With r2SCAN meta-GGA, we obtain for Na6WP4 (P63mc, No. 186) (at a temperature of 300 K) a median mean free path of heat-carrying phonons of 29 nm, a median velocity of the phonons responsible for heat conduction of 2.3 km/s and a κ-weighted median phonon relaxation time of 11 ps. With r2SCAN meta-GGA, we obtain for CdSiN2 (I-42d, No. 122) a convex hull distance ΔE_hull of 23 meV atom⁻¹, an atomisation energy per atom of 4.56 eV atom⁻¹ and a volumetric mass density of 5.95 g/cc. With r2SCAN+rVV10, we obtain for CdGa4Sb4Se (R3m, No. 160) (at a temperature of 300 K) a third-order force as a percentage of the second-order force for classical thermal displacements of 18, a percentage contribution of four-phonon processes to the scattering of heat-carrying phonons of 19 and a Wigner coherence term as a percentage of total κL of 1. With r2SCAN+rVV10, we obtain for K2S3 (Cmc21, No. 36) (at a temperature of 300 K) a κL of 1.2 W/m·K, an isotopically pure lattice thermal conductivity of 1.2 W/m·K, a lattice thermal conductivity at a grain size of 100 nm of 1.0 W/m·K, a thermal diffusivity of the lattice of 0.80 mm²/s, an isochoric heat capacity per unit volume of 1.46 MJ/(m³ K) and a specific-heat-weighted anharmonic phonon linewidth in percent of frequency of 3.7. Calculations on hole carriers in SrCaZnP2 (Cmc21, No. 36) with HSE06 + SOC yield a largest ratio of power factor to scattering time at room temperature of 4.4 ×10¹⁰ W/(m K² s), a largest ratio of power factor to scattering time at 600 K of 12 ×10¹⁰ W/(m K² s) and a largest ratio of power factor to scattering time at 900 K of 23 ×10¹⁰ W/(m K² s). Calculations on Ni2Si(P2O7)2 (C2/c) (at 300 K) with r2SCAN+U yield a frequency at 50% cumulative lattice thermal conductivity for 100 nm grains of 80 1/cm and a frequency at 90% cumulative lattice thermal conductivity for 100 nm grains of 279 1/cm. Calculations on NaPd3Si2 (Imm2, No. 44) with r2SCAN + SOC (remark: The undoped crystal's own electrons and holes change the coefficient by 10 μV/K or more up to 10²¹ per cm³ at 300 K, up to 10²¹ at 600 K and up to 10²¹ at 900 K, and the second set's often at heavier doping and lower temperature too. Those values, of which some even have their sign reversed, hang on the overlap, and on giving electrons and holes the same relaxation time. HSE06 gives these bands no gap) yield an intrinsic σ/τ at room temperature of 190 ×10¹⁸ per Ω m s, an intrinsic σ/τ at 600 K of 200 ×10¹⁸ per Ω m s and an intrinsic σ/τ at 900 K of 190 ×10¹⁸ per Ω m s. With r2SCAN meta-GGA, we obtain for Ag4TeO5 (I4/m) a single-axis rms displacement u_rms (Ag, 0 K) of 0.045 angstrom, a single-axis rms displacement u_rms (Te, 0 K) of 0.030 angstrom and a single-axis rms displacement u_rms (O, 0 K) of 0.064 angstrom. With r2SCAN+rVV10, we obtain for BaCa2As2 (P-3m1, No. 164) (at a temperature of 600 K) a frequency at 50% cumulative lattice thermal conductivity for 100 nm grains of 56 1/cm and a frequency at 90% cumulative lattice thermal conductivity for 100 nm grains of 121 1/cm. With HSE06 hybrid DFT, we obtain for the Y(3d5/2) photoemission peak of tetragonal YNbO4 a core-level binding energy referenced to the VBM of 153.30 eV. Calculations on hole carriers in C4H14Li2O12P4 (C2/c, No. 15) with r2SCAN + SOC yield a largest ratio of power factor to scattering time at room temperature of 9.8 ×10¹⁰ W/(m K² s), a largest ratio of power factor to scattering time at 600 K of 13 ×10¹⁰ W/(m K² s) and a largest ratio of power factor to scattering time at 900 K of 13 ×10¹⁰ W/(m K² s). With HSE06 + SOC, we obtain for InMo3Se3 (P63/m) an intrinsic carrier concentration at room temperature of 4.4e+19 cm^-3, an intrinsic carrier concentration at 600 K of 6.4e+19 cm^-3 and an intrinsic carrier concentration at 900 K of 8.8e+19 cm^-3. With r2SCAN meta-GGA, we obtain for GaRhO3 (R-3, No. 148) (at a temperature of 300 K) a phonon thermal conductivity in the a direction inside one 100 nm grain of 10 W/m·K, a single-grain lattice thermal conductivity κl (b axis, 100 nm grain) of 10 W/m·K and a phonon thermal conductivity in the c direction inside one 100 nm grain of 8.9 W/m·K. Calculations on Ag3PSe4 (Pmn21, No. 31) with r2SCAN meta-GGA yield an electron Fröhlich coupling constant of 0.446, a binding energy of the electron polaron of 7.0 meV, a polaron effective mass m*p (electron) of 0.20 m₀, a valence-band Fröhlich constant of 1.18, a polaronic binding energy of a hole of 19 meV and an effective mass of the hole polaron of 1.4 m₀. With HSE06 + SOC, we obtain for electron carriers in Ba2GaHP4O14 (P-1, No. 2) a thermopower S with 1e+18 carriers/cm³ at 900 K of -545 μV K⁻¹, a thermopower S with 1e+19 carriers/cm³ at 900 K of -348 μV K⁻¹ and a thermopower S with 1e+20 carriers/cm³ at 900 K of -164 μV K⁻¹. With r2SCAN+rVV10, we obtain for CuC4N2H4Cl2 (C2/m, No. 12) an RMS atomic displacement (Cl, a axis, 298 K) of 0.140 angstrom, a b-axis RMS displacement of Cl at 298 K of 0.125 angstrom and an rms displacement of Cl along c at 298 K of 0.139 angstrom. With r2SCAN+rVV10, we obtain for Cs2Mn3Te4 (Ibam, No. 72) a single-axis rms displacement u_rms (Cs, 0 K) of 0.050 angstrom, a single-axis rms displacement u_rms (Mn, 0 K) of 0.051 angstrom and a single-axis rms displacement u_rms (Te, 0 K) of 0.044 angstrom. With r2SCAN meta-GGA, we obtain for LaAsP4 (P21/m, No. 11) (at a temperature of 300 K) a phononic part of the thermal conductivity for heat flow along the crystallographic a axis of 3.0 W/m·K, a lattice thermal conductivity along the b axis of 5.5 W/m·K and a lattice part of the thermal conductivity along c of 4.5 W/m·K. Calculations on CuInZrS3 (Cmcm, No. 63) with r2SCAN meta-GGA (remark: without LO-TO splitting) yield a highest optical phonon frequency at Γ of 339 1/cm. Calculations on Au2Bi (Fd-3m, No. 227) with r2SCAN meta-GGA yield a superconducting transition temperature for μ* = 0.10 of 3.4 K and a superconducting transition temperature for μ* = 0.16 of 2.4 K. Calculations on NiCr2GeO6 (R3) with r2SCAN+U and HSE06 yield a maximum longitudinal piezoelectric stress coefficient of 0.57 C/m², a maximum longitudinal piezoelectric strain coefficient of 1.9 pC/N, a maximum shear piezoelectric coefficient d of 3.3 pC/N, an abs(dh) of 1.3 pC/N, a longitudinal piezoelectric g constant maximised over direction of 20.4 mV m/N and a largest electromechanical coupling k_t² of 0.9 %. Calculations on ZnTiTeO6 (P-31c) with r2SCAN meta-GGA yield a maximum phonon wavenumber of 742 1/cm, a zone-center wavenumber νLO of the highest longitudinal mode of 742 1/cm, an average phonon frequency of 388 1/cm, a Debye temp. (from avg. phonon frequency) of 744 K, a largest gap in the phonon spectrum of 15 1/cm and a zero-point energy (ZPE) of 72.1 meV atom⁻¹. With r2SCAN+rVV10, we obtain for CdCl2 (R-3m, No. 166) a percent expansion of the a axis for 1% volume expansion of 0.14 and a Δc/c (%) per 1% ΔV/V of 0.72. Calculations on pseudocubic Si3P4 (P-43m, No. 215) with r2SCAN meta-GGA yield a static dielectric constant of 13.1.